First-principles data

Task: estimate the PBEsol + spin-orbit coupling result for ordered W0.25Mo0.75 (space group No. 166).
Answer: energy below which phonons contribute half of the electrical resistivity at 77 K 22 meV

Q: What does r2SCAN meta-GGA give for double perovskite Ba2ZnMoO6 (at 600 K)?
A: The size of cubic forces relative to harmonic forces in per cent for classical thermal motion is 22, the percentage share of four-phonon interactions in the scattering of heat-conducting phonons is 19 and the 100 × κC/(κP + κC) is 24.

Task: estimate the r2SCAN meta-GGA result for NbPSe (space group Immm).
Answer: maximum phonon energy 49 meV

Q: What does r2SCAN meta-GGA give for Cu1 O8 V3 (space group No. 2) (at 600 K)?
A: The frequency at which the normalised accumulated lattice thermal conductivity reaches 50% is 68 cm^-1 and the frequency at which the normalised accumulated lattice thermal conductivity reaches 90% is 274 cm^-1.

Task: estimate the r2SCAN meta-GGA result for B5 Be6 Cs1 Na2 O15 (space group No. 5).
Answer: strongest IR peak position 1308 cm^-1, IR intensity of the most intense mode 2454 km/mol, total IR intensity 22758 km/mol and highest polar longitudinal optical phonon frequency 1479 cm^-1

Q: What does r2SCAN meta-GGA give for As1 Ca4 O1 P1 (space group No. 107)?
A: The k²_max (thickness-shear mode) is 1.9 %, the highest transverse thin-film piezoelectric coefficient e31,f is 0.34 C/m² and the largest energy harvesting figure of merit e31,f²/ε is 0.55 GPa.

Task: estimate the r2SCAN meta-GGA result for Mg3 O14 P4 Sr1 (space group No. 14) (at 300 K).
Answer: heat-carrier mean free path (median) 34 nm, median velocity of the phonons responsible for heat conduction 3.7 km/s and median τph (heat carriers) 8.0 ps

Task: estimate the r2SCAN+rVV10 result for In7 Te10 (space group No. 155).
Answer: formation enthalpy -0.42 eV per atom

Q: What does r2SCAN meta-GGA give for In1 La3 O6 (space group No. 36)?
A: The calculated Eg (nonpolar reference) is 1.94 eV.

Q: What does r2SCAN meta-GGA give for barium aluminum borate difluoride (space group No. 190)?
A: The specific heat at constant volume at 298 K is 0.528 J g⁻¹ K⁻¹.

Task: estimate the r2SCAN meta-GGA result for La3 O24 Y13 (space group No. 1) (remark: without LO-TO splitting).
Answer: highest Γ-point phonon frequency 580 cm^-1

Q: What does r2SCAN meta-GGA give for Ag1 Cd2 Ga1 Te4 (space group No. 121) (remark: signs depend on the cell's orientation)?
A: The d14 (SHG) is -102 pm/V.

Task: estimate the r2SCAN meta-GGA result for Ba4 Ir3 O12 Ta1 (space group No. 166) (at 300 K).
Answer: size of cubic forces relative to harmonic forces in per cent for classical thermal motion 15, percentage share of four-phonon interactions in the scattering of heat-conducting phonons 8 and 100 × κC/(κP + κC) 8

Q: What does r2SCAN meta-GGA give for Al1 F6 Li1 Mg1 (space group No. 150) (at 600 K)?
A: The frequency at which the normalised accumulated lattice thermal conductivity reaches 50% is 80 cm^-1 and the frequency at which the normalised accumulated lattice thermal conductivity reaches 90% is 212 cm^-1.

Q: What does r2SCAN meta-GGA give for LuPd2Sn (space group Fm-3m)?
A: The average Lu vibrational frequency ωav is 104 cm^-1, the average Pd vibrational frequency ωav is 82 cm^-1 and the average Sn vibrational frequency ωav is 119 cm^-1.

Q: What does r2SCAN meta-GGA give for D8m Cr5Si3?
A: The average on-site force constant of Cr is 186 N/m and the average on-site force constant of Si is 212 N/m.

Q: What does r2SCAN+U give for Na2CaVO(PO4)2 (space group Pnma) (remark: without LO-TO splitting)?
A: The highest Γ-point phonon frequency is 1150 cm^-1.

Task: estimate the r2SCAN meta-GGA result for Ca1 O3 Pt1 (space group No. 63).
Answer: E_hull 0.0 meV atom⁻¹, crystal binding energy relative to isolated atoms 5.05 eV per atom, crystallographic density Dx 8.23 g cm⁻³ and formation energy per atom including spin-orbit coupling -1.811 eV per atom

Task: estimate the r2SCAN+rVV10 and HSE06 result for MnC6H2O4N2·2H2O (space group No. 2).
Answer: high-frequency dielectric constant 2.85, ionic contribution to the dielectric constant 1.93, refractive index n 1.69, birefringence 0.373, sub-bandgap reflectance 0.065 and electronic polarizability αe 17.9 Å³ per formula unit

Task: estimate the r2SCAN meta-GGA result for Gd6 O12 W1 (space group No. 148) (at 300 K).
Answer: phonon frequency below which 50% of the heat is carried for a grain size of 100 nm 60 cm^-1 and phonon frequency below which 90% of the heat is carried for a grain size of 100 nm 218 cm^-1

Q: What does r2SCAN+rVV10 and r2SCAN give for Al1 Ga1 Se3 Te1 Zn1 (space group No. 1)?
A: The k²_max (thickness-shear mode) is 0.3 %, the highest transverse thin-film piezoelectric coefficient e31,f is 0.10 C/m² and the largest energy harvesting figure of merit e31,f²/ε is 0.11 GPa.

Q: What does r2SCAN meta-GGA give for Ru3 Sn2 Ta2 (space group No. 160) (remark: signs depend on the cell's orientation)?
A: The ionic Pockels coefficient r33 is -0.68 pm/V, the ionic Pockels coefficient r51 is 0.68 pm/V, the ionic Pockels coefficient r13 is 0.10 pm/V and the ionic Pockels coefficient r22 is 0.24 pm/V.

Task: estimate the r2SCAN + spin-orbit coupling result for electrons in Mg2ZnS3 (space group Cc).
Answer: maximum power factor divided by relaxation time at room temperature 3.4 ×10¹⁰ W/(m K² s), maximum power factor divided by relaxation time at 600 K 13 ×10¹⁰ W/(m K² s) and maximum power factor divided by relaxation time at 900 K 28 ×10¹⁰ W/(m K² s)

Q: What does r2SCAN + spin-orbit coupling give for holes in Cr1 O6 Y2 (space group No. 15)?
A: The thermopower S with 1e+18 carriers/cm³ at 600 K is 829 μV/K, the thermopower S with 1e+19 carriers/cm³ at 600 K is 630 μV/K, the thermopower S with 1e+20 carriers/cm³ at 600 K is 432 μV/K and the thermopower S with 1e+21 carriers/cm³ at 600 K is 234 μV/K.

Q: What does r2SCAN+rVV10 give for Rb1 S2 Tb1 (space group No. 166)?
A: The average Rb vibrational frequency ωav is 85 cm^-1, the average Tb vibrational frequency ωav is 108 cm^-1 and the average S vibrational frequency ωav is 221 cm^-1.

Task: estimate the r2SCAN meta-GGA result for F1 Mg1 Na1 O4 S1 (space group No. 15).
Answer: high-frequency dielectric constant 2.28, ionic contribution to the dielectric constant 6.92, refractive index n 1.51, birefringence 0.016, sub-bandgap reflectance 0.041 and electronic polarizability αe 6.53 Å³ per formula unit

Q: What does r2SCAN meta-GGA give for cuprous hydride (space group No. 186) (remark: without LO-TO splitting)?
A: The highest Γ-point phonon frequency is 1174 cm^-1.

Task: estimate the r2SCAN meta-GGA result for olivine-type NaHoGeO4.
Answer: formation enthalpy -2.71 eV per atom

Q: What does r2SCAN meta-GGA give for Fe13 Ge3 (space group No. 221)?
A: The rms atomic displacement of iron per Cartesian direction at 0 K is 0.042 Å and the rms atomic displacement of germanium per Cartesian direction at 0 K is 0.043 Å.

Task: estimate the HSE06 hybrid DFT result for Al1 Fe1 Hf1 Ir1 (space group No. 216).
Answer: high-frequency dielectric constant 18.5, refractive index n 4.31, birefringence 0.000, sub-bandgap reflectance 0.388 and electronic polarizability αe 11.8 Å³ per formula unit

Task: estimate the r2SCAN+U result for Ni2Si(P2O7)2 (space group C2/c).
Answer: root-mean-square displacement of nickel atoms along a at 298 K 0.076 Å, r.m.s. amplitude of vibration of nickel parallel to the b axis at 298 K 0.079 Å, Ni c-axis RMS displacement at 298 K 0.081 Å, root-mean-square displacement of silicon atoms along a at 298 K 0.060 Å, r.m.s. amplitude of vibration of silicon parallel to the b axis at 298 K 0.072 Å and Si c-axis RMS displacement at 298 K 0.063 Å

Task: estimate the r2SCAN meta-GGA result for SrPtIrO6 (space group P312).
Answer: E_hull 0.0 meV atom⁻¹, crystal binding energy relative to isolated atoms 4.83 eV per atom, crystallographic density Dx 7.47 g cm⁻³ and formation energy per atom including spin-orbit coupling -1.339 eV per atom